Calculated properties

W(110) (clean surface), reaction Hf(OtBu)4 → Hf(OtBu)3* + OtBu* (Hf(OtBu)4 = tetrakis(tert-butoxo)hafnium) at a full inhibitor layer of ethanol (bound by EtOH → C2H5O* + ½ H2; 6.7 per nm²), 1.48 nm² supercell, gas pressure 10 Pa by transition-state theory on rev-vdW-DF2//r2SCAN+rVV10 (remark: not checked against measurements; from a constrained structure, not a true saddle; the final products' energy is unknown; with estimated vibrations) => log₁₀ of the net reaction rate per surface site (s⁻¹) at 150 °C, side reactions ignored -85.8, log₁₀ of the net reaction rate per surface site (s⁻¹) at 250 °C, side reactions ignored -70.8, log₁₀ of the net reaction rate per surface site (s⁻¹) at 350 °C, side reactions ignored -60.6
gas-phase reaction SiH2Br2 → SiHBr2 + H by RPBE//PBE0-D3(BJ) (remark: not checked against measurements) => ΔH_r(T = 298 K) 337.7 kJ/mol
H/Si0.5Ge0.5(100)-(2×1) with two H per dimer, one on each atom, Si atom (in C3H9Si; bonded to 3 C, and to Si of the surface) of the adsorbed product of the step Si-H* + SiMe3(NMe2) → Si-SiMe3* + HNMe2, areal coverage of 0.82 per square nanometer by HSE06 ΔSCF on r2SCAN+rVV10 geometries (remark: not checked against measurements; one random arrangement of the alloy; the product may have lower forms) => Si 2p3/2 core-level shift (CLS) referenced to Si with one N and 3 C neighbors in the free SiMe3(NMe2) molecule -1.39 eV
gas-phase protolysis Ta((CH3)3CN)(N(CH3)2)3 + HCl → Ta((CH3)3CN)(N(CH3)2)2Cl + HN(CH3)2 by collision theory for hard spheres 5 Å across (remark: not checked against measurements; no saddle was found, and the real rate may be far lower) => log10 of the upper-bound bimolecular rate constant in cm³/(molecule·s) at 100 °C (high-pressure limit) -9.4, log10 of the upper-bound bimolecular rate constant in cm³/(molecule·s) at 200 °C (high-pressure limit) -9.4, log10 of the upper-bound bimolecular rate constant in cm³/(molecule·s) at 300 °C (high-pressure limit) -9.3, log10 of the upper-bound bimolecular rate constant in cm³/(molecule·s) at 400 °C (high-pressure limit) -9.3
wurtzite ZnO [P63mc], F on O's site next to Na on Zn's site, in its lowest form at each charge by r2SCAN (remark: not checked against measurements) => lowest eigenvalue of the elastic dipole tensor in charge state 0 (positive for lattice expansion) 6.2 eV, intermediate eigenvalue of the elastic dipole tensor in charge state 0 (positive for lattice expansion) 7.3 eV, largest principal value of the elastic dipole tensor in charge state 0 (positive for lattice expansion) 7.9 eV
amorphous In-Ga oxide (In:Ga = 1:1), In atom (bonded to 6 O; to 5 O without the defect; 2.57 Å from the defect) at interstitial H (charge -1; as a hydroxyl; nearest metals Ga at 2.4 Å, In at 2.6 Å, In at 2.7 Å, Ga at 2.8 Å and Ga at 2.9 Å) by r2SCAN (remark: such values missed their lab check, which had only other elements; a learned potential made the glass; the structure isn't a minimum in HSE06; metals trap two of the electrons, and in HSE06 such forms are almost never as stable as charge +1; includes a lasting rearrangement of the glass) => ¹¹⁵In quadrupolar coupling constant C_Q -104 MHz, electric-field-gradient (EFG) asymmetry η 0.67
Si–Ge bond cleavage in SiH(SiH3)2-GeH3 (a cluster model of SiGe) by HF in aqueous solution, 3 additional explicit water molecules, 1 M etchant, associative mechanism by ωB97M-V/SMD//B3LYP-D4 (remark: this method missed its lab check; the change with temperature is unreliable; ωB97M-V's barriers for Ge and SiGe are far above those from measured etch rates) => ΔG‡(80 °C, largest rise from reactants or any earlier minimum) 115.2 kJ/mol, common logarithm of the transition-state theory (TST) rate per bond per second in 1 molar etchant at 80 °C -4.2
an isolated pair of neutral Ca and Se atoms, lowest electronic state found, head-on collision, by centre-of-mass energy by scalar-relativistic MP2 (remark: not checked against measurements; less sure, as one determinant describes the pair poorly) => distance of closest approach at 30 eV 1.344 Å
amorphous InGaZnO4 (cooled at 3 K/ps), O atom (bonded to 1 In, 1 Ga and 2 Zn; 3.74 Å from the defect) at interstitial H (charge +1; as a hydroxyl; nearest metals Zn at 2.5 Å, In at 2.6 Å, Ga at 2.9 Å, Zn at 2.9 Å and Zn at 3.1 Å) by r2SCAN (remark: such values missed their lab check; a learned potential made the glass; includes a lasting rearrangement of the glass) => ¹⁷O C_Q -1.69 MHz, electric-field-gradient (EFG) asymmetry η 0.83
the gas-phase dissociative electron attachment e⁻ + SiH(OH)3 → SiH(OH)2 + OH⁻ by r2SCAN-D4//ωB97X-D3(BJ) (remark: not checked against measurements) => reaction threshold energy from thermochemistry at 0 K 3.92 eV
β-Ga2O3 (space group C2/m) doped with 6.3×10²⁰ cm⁻³ Si substituting for 1.67% of the Ga, r2SCAN cell dimensions of the dopant-free crystal, periodic neutral dopants on 4-coordinate sites with O ligands, spin-orbit effects excluded by TASK on r2SCAN geometries (remark: the same calculation in HSE06 missed its lab check) => conductivity effective mass along a for the undoped host with rigid bands filled to the same electron concentration 0.421 m0, optical effective mass along b of the undoped host in the rigid-band approximation at the same electron concentration 0.403 m0, m_opt along c* of the pristine host under rigid-band electron doping to the same carrier concentration 0.396 m0
non-crystalline Ga-Zn oxide of metal composition Ga:Zn = 1:2, O atom (neighbours Zn at 1.90 Å (which has 4 O), Zn at 1.92 Å (4 O), Zn at 1.95 Å (3 O), Zn at 2.07 Å (4 O); 3.65 Å from the defect) at an O vacancy holding one H (charge 0; as H on metal; the missing O was bonded to 1 Ga and 3 Zn; nearest metals Ga at 1.8 Å, Zn at 2.1 Å, Zn at 2.2 Å, Zn at 3.0 Å and Ga at 3.3 Å) by LAK on r2SCAN geometries (remark: a learned potential made the glass; this form is never the stable one in HSE06) => atomic s spin population ρ_s in the PAW sphere 0.004 electrons, p-electron spin moment of the atom within its PAW sphere 0.045 electrons
AlH2(ads) on NiAl(110) with Al/Ni termination by rev-vdW-DF2 => shortest Al–Ni bond length between adsorbate and surface 2.35 Å, shortest bond from adsorbate Al to surface Al 2.82 Å, shortest H–Ni bond length between adsorbate and surface 1.55 Å, d_max(Al-H) within the adsorbate 1.87 Å
gas-phase dissociative ionization e⁻ + AsH(NHMe)2 → As(NHMe)2⁺ + H + 2 e⁻ by CCSD(T)//ωB97X-D3(BJ) (remark: not checked against measurements) => reaction threshold energy from thermochemistry at 0 K 8.81 eV
a-In–Ga–Zn–O with cation ratio In:Ga:Zn = 4:2:3, In atom (bonded to 6 O; 3.33 Å from the defect) at an O vacancy holding one H (charge +1; as H on metal; the missing O was bonded to 2 In and 2 Ga; nearest metals Ga at 1.8 Å, Ga at 2.1 Å, In at 2.5 Å, In at 2.5 Å and Zn at 3.2 Å) by LAK on r2SCAN geometries (remark: such values missed their lab check, which had only other elements; a learned potential made the glass) => ¹¹⁵In quadrupolar coupling constant C_Q -260 MHz
CH3CHCHCCH(ads) on IrAl(110) with Al/Ir termination by optB88-vdW//rev-vdW-DF2 (remark: the same calculation in rev-vdW-DF2 missed its lab check on binding energies) => Gibbs adsorption energy within the harmonic approximation at 200 °C and 10 Pa -1.07 eV, Gibbs adsorption energy within the harmonic approximation at 300 °C and 10 Pa -0.75 eV, Gibbs adsorption energy within the harmonic approximation at 400 °C and 10 Pa -0.44 eV